DFT results

formula, symmetry, case, functional, result
Co₄PdPt₃ intermetallic, Cm, +1.5% shear strain between [100] and [010], PBEsol+DMFT, max. long-lived d moment (PM state) 1.430 μ_B; maximum instantaneous local moment of a d shell 1.838 μ_B; ratio of the quasiparticle effective mass to the band mass 2.990
As₆B₇N, I4̄m2, -, DFT-HSE06, calculated Eg 1.02 eV